formula  space group  system  functional  remark  result
the reaction Ti(CH3CH(CH2)O)(CH3CH(CH3)O)3* → Ti(CH3CH(CH3)O)3* + CH3CH(CH2)O* on Si/Ti-terminated C54-TiSi2(131) (axes a < b < c)  -  -  RPBE//rev-vdW-DF2  this method puts whole depositions too far uphill  reaction energy with each species adsorbed separately -1.85 eV
chlorine-terminated silicon (100) in the 2×1 reconstruction (one Cl at each end of every dimer)  -  one impact of a neutral 50 eV Ar atom, incident at 55° from the normal, on a line that passes 0.91 Å from Cl 1.9 Å above the top and 1.65 Å from Si 1.2 Å below the top, slab at 0 K  r2SCAN molecular dynamics  not checked against measurements; a longer run might end differently; one trajectory, not a mean  number of lost slab bonds between the atoms that remain, after relaxing 1; count of newly formed bonds among the remaining slab atoms after relaxation 1
a-Ga-Zn-O (cation ratio Ga:Zn = 1:1)  -  Zn atom (neighbours O at 1.93, 1.98, 2.23 and 2.36 Å; H at 1.69 Å; nearest metal Zn at 2.74 Å; 1.69 Å from the defect) at interstitial H (charge -1; as H on metal; nearest metals Zn at 1.7 Å, Zn at 1.7 Å, Zn at 2.8 Å, Zn at 3.1 Å and Ga at 3.2 Å)  HSE06 on r2SCAN geometries  such values missed their lab check; a learned potential made the glass; usually not the lowest form at this charge  C_Q (e²qQ/h) of ⁶⁷Zn 23.4 MHz; electric field gradient asymmetry parameter 0.60
otherwise clean AlAs(110) surface  -  reaction SH* → S* + H* (decomposition of an adsorbed fragment; the group's H moves to a surface As atom that is three or more bonds from its site, and its S atom bonds to a surface Al atom that is two bonds from its site) at two bonded surface atoms (Al-SH and As-H), slab area 1.36 nm² per cell  r2SCAN+rVV10  the saddle covers only part of the step  change in the slab's outward dipole per supercell on going from the initial surface to the saddle point 0.03 e Å
amorphous In-Ga-Zn-O (In:Ga:Zn = 1:3:6)  -  Ga atom (bonded to 4 O; 3.85 Å from the defect) at an O vacancy (charge +2; the missing O was bonded to 4 Zn; nearest metals Zn at 2.4 Å, Zn at 2.8 Å, Zn at 3.0 Å, Zn at 3.1 Å and Ga at 3.6 Å)  LAK on r2SCAN geometries  such values missed their lab check; a learned potential made the glass; includes a lasting rearrangement of the glass  gallium-71 quadrupolar coupling C_Q 25.8 MHz
ZrSiO4  I41/amd  F on O's site next to N on O's site, charge -1, spin 1/2, about Cs symmetry, nucleus: Zr with 7 O at 2.15 to 2.32 Å and 1 F at 2.26 Å, with the most spin  HSE06 hybrid DFT  hardly checked against measurements for such a metal; this charge is never the stable one; much of the isotropic part may be the PAW potential's error; the isotropic part is numerically unsure by about 3 MHz; the orbital term is left out, and may be large; the isotropic part lacks core polarization  A(⁹¹Zr) principal value (smallest in magnitude) 142 MHz; intermediate-magnitude principal value of the ⁹¹Zr hyperfine tensor 143 MHz; largest-magnitude principal value of the ⁹¹Zr hyperfine tensor 226 MHz
H interstitial in amorphous In-Sn-O (In:Sn = 9:1)  -  avg. over sites  r2SCAN + transition-state theory  a learned potential made the glass; not checked against measurements  log10(k/s⁻¹) for the lowest-barrier proton transfer between O atoms at 100 °C, q = +1 6.4; log10(k/s⁻¹) for the lowest-barrier proton transfer between O atoms at 250 °C, q = +1 8.3; log10(k/s⁻¹) for the lowest-barrier proton transfer between O atoms at 400 °C, q = +1 9.3
acid–base equilibrium [Hf(C2H5NO2)(OH)2(H2O)3]²⁺ ⇌ H⁺ + [Hf(C2H4NO2)(OH)2(H2O)3]⁺ in aqueous medium  -  ligand, in any protonation state: glycinate  ωB97M-V/SMD//B3LYP-D4 with 12 explicit outer waters  this method missed its lab check; the method's mean absolute error on like measurements is 1.6 log units  acid dissociation exponent at 25 °C 4.5; standard Gibbs free energy of reaction at 25 °C 25.6 kJ mol⁻¹
a-In-Ga-O (cation ratio In:Ga = 1:2)  -  O atom (of those within 4 Å) whose 1s level changes most at an O vacancy holding one H (charge -1; with two electrons trapped on metals)  HSE06 ΔSCF on r2SCAN geometries  not checked against measurements; a learned potential made the glass; without the cell's charged background, about 0.2 eV higher per unit of positive charge; some sites may ionize in a larger cell; some sites aren't minima in HSE06; some sites include a lasting rearrangement of the glass; most sites are probably less stable than at charge +1  mean O 1s core-level binding-energy shift over 25 sites (relative to the O mean in the defect-free film) -0.26 eV; E_b(O 1s, lowest of 25 sites) − E_b(O 1s, defect-free film mean) -1.19 eV; O 1s core-level binding energy shift relative to the O average in the defect-free film (maximum over 25 sites) 0.69 eV; average O 1s binding energy shift of the 5 O atoms coordinated by 3 Ga, with respect to the O average in the defect-free film 0.27 eV; mean O 1s binding-energy shift of the 6 sites coordinated by 2 In and 1 Ga, referenced to the mean for O in the defect-free film -0.86 eV; mean O 1s binding-energy shift of the 3 sites coordinated by 2 In and 2 Ga, referenced to the mean for O in the defect-free film -0.25 eV
amorphous In-Zn oxide (In:Zn = 1:5)  -  O atom (bonded to 2 In and 2 Zn; 2.94 Å from the defect) at an O vacancy (charge 0; the missing O was bonded to 2 In and 2 Zn; nearest metals In at 1.5 Å, Zn at 2.0 Å, In at 2.5 Å, Zn at 2.5 Å and Zn at 3.3 Å)  r2SCAN meta-GGA  not checked against measurements; a learned potential made the glass; includes a lasting rearrangement of the glass; with the core hole its sign may differ  O 1s XPS binding energy shift (initial-state approximation) referenced to the mean of all O sites in the defect-free film -0.12 eV; ΔE_B(O 1s, initial state) with respect to the same site in the defect-free cell 0.14 eV
vanadium on W's site in free-standing monolayer WSi2N4  -  -  HSE06 hybrid DFT  such values missed their lab check  acceptor ionization energy (0/−) 0.70 eV; (0/−) thermodynamic transition level below the conduction band edge 1.94 eV; vacuum-aligned ε(0/-1) -4.78 eV
unfunctionalized RuAl(110)  -  ordered monolayer of the thiol C4H10S (R-SH → RS* + ½ H2, R = butyl)  rev-vdW-DF2  not checked against measurements; r2SCAN+rVV10's magnetism here may be an artefact; a small difference, which magnifies errors  incremental reaction energy per added molecule (3.19 → 3.99 nm⁻², negative if exothermic) -2.5 eV; incremental reaction energy per added molecule (3.99 → 5.32 nm⁻², negative if exothermic) -1.7 eV